First-principles data

* Cd$_{3}$NbAu$_{4}$ (P4/mmm, tetragonal): PET-MAD-S 1.6 (machine-learned potential) elastic tensor component C$_{44}$ 30.84 GPa, ν$_{H}$ 0.409, longitudinal wave velocity of the polycrystalline aggregate 3.177 km/s, transverse acoustic velocity v$_{T}$ in polycrystalline form 1.244 km/s, Debye temperature derived from elastic moduli 159.0 K
* Mg$_{7}$FeO$_{8}$ (P4/mmm, tetragonal): r2SCAN density of states N(E) averaged over approximately E$_{F}$ ± 0.4 eV 0.141 states/eV per atom, spin polarization near E$_{F}$ -99.91 %, largest single-site spin moment (m$_{max}$) 3.627 μB